{"formula": "near-interfacial nitrogen vacancy in the Al2SiO5/GaN(0001) system", "case": "0.8 Å into the GaN from interface 2, the N face, (000-1), of GaN against Al2SiO5", "xc": "HISS", "remark": "one site in one model; one charge is only metastable; the same calculation in HSE06 missed its lab check", "-1/-2 CTL relative to the GaN VBM [eV]": 4.66, "-2/-3 CTL relative to the GaN VBM [eV]": 4.92}
{"formula": "gas-phase TS for protolytic formation of RhI3 from RhClI2 and HI with release of HCl", "case": "singlet path", "xc": "ωB97X-D3(BJ)", "Rh-Cl distance (breaking bond) [angstrom]": 2.34, "order of the breaking rhodium-chlorine bond from Mayer analysis": 0.73, "H-I distance (breaking bond) [angstrom]": 1.70, "order of the breaking hydrogen-iodine bond from Mayer analysis": 0.77, "d(Rh–I) of the forming bond [angstrom]": 2.46, "Mayer bond order between the bond-forming Rh and I atoms": 0.95}